According to r2SCAN meta-GGA, MgPt2Au (I4/mmm) has a states at the Fermi level of 0.39 per eV per atom.